formula  symmetry  method  result
Ba3Ge2Sb4  P21/c  r2SCAN+rVV10  crystallographic density Dx 5.29 g/cm³; energy above the convex hull of competing phases 60 meV atom⁻¹; E_coh 3.69 eV atom⁻¹
orthorhombic germanium monoxide  P2_12_12_1, #19  hybrid DFT (HSE06)  calculated smallest direct gap 1.49 eV
orthorhombic As2K2Pd  Cmcm, #63  r2SCAN+rVV10  V/N 27.4 Å3/atom
monoclinic AlAsGa2Se3  Cm, #8  DFT (r2SCAN)  phonon thermal conductivity κph in the direction where it is highest, from the Boltzmann equation with r2SCAN at room temperature 15.04 W/m-K